First-principles data

Within HSE12s, Mn4Pt4Ni [I4/mmm] (remark: not the ground state) is found to have a net magnetization of 2.11 μB per atom.

Within DFT-PBEsol, Ni3Pt4Cu [P4/mmm] (at 2.5 GPa) is found to have a net magnetization of 0.40 μB per atom.

UPt2Ge2 [I4/mmm] was studied in PBEsol+SOC, where its net magnetization equals 0.00 μB per atom.

Within DFT-HSE06, Na2AuCoO4 [Pm] (-1% biaxial strain in the (100) plane) is found to have a net magnetization of 0.00 μB per atom.

ScVNO [P4/mmm] was studied in DFT-r2SCAN, where its net magnetization equals 0.00 μB per atom.

NpO2F2 [R-3m] (+2% uniaxial strain along [11-20]) was studied in rVV10+SOC, where its net magnetization equals 0.15 μB per atom.

Within DFT (LDA), Ni2Au [P-3m1] (using the Rh2Au cell parameters) (remark: doubtful) is found to have a net magnetization of 0.43 μB per atom.

Within PBEsol+SOC, BaCo2H6 [P6/mmm] is found to have a net magnetization of 0.26 μB per atom.